optB88-vdW//rev-vdW-DF2 gives the reaction Ru(Me-amd)2(CO)2* → Ru(Me-amd)(CO)2* + Me-amd* on Ru(0001) precovered with 5.0 H per nm² (1.59 nm² cell, Me-amd: N,N'-dimethylacetamidinate) (remark: the same calculation in rev-vdW-DF2 missed its lab check on clean surfaces' barriers; the search may have missed a lower arrangement of the layer; DFT didn't follow the whole path) an E_TS − E_IS, with the adsorbed reactant as initial state of 0.19 eV and a transition-state level on the energy profile, with the gas-phase reactant as zero of -3.30 eV.
r2SCAN+rVV10//rev-vdW-DF2 gives the elementary step Mo(OH)* + * → MoO* + H* on Mo(111) (remark: the same calculation in rev-vdW-DF2 missed its lab check) an E_TS − E_IS, with the adsorbed reactant as initial state of 1.10 eV.